First-principles data

- Y2RuNiZn (space group Imm2), (001) in-plane biaxial strain of -2%: HSE06 calculated energy band gap 0.00 eV
- Sr2MnO3 (space group Immm), cell parameters taken from Sr2CuO3: r2SCAN calculated energy band gap 0.00 eV